DFT results

r²SCAN predicts that an O atom (bonded to 1 In, 1 Ga and 1 Zn; 3.71 Å from the defect) at interstitial H (charge +1; as a hydroxyl; nearest metals Ga at 2.4 Å, Zn at 2.5 Å, Zn at 2.7 Å, Zn at 2.8 Å and Ga at 3.0 Å) in glassy InGaZnO4 (remark: such values missed their lab check; a learned potential made the glass) has a ¹⁷O quadrupolar coupling constant C_Q of 5.62 MHz and a quadrupolar asymmetry parameter η_Q of 0.64.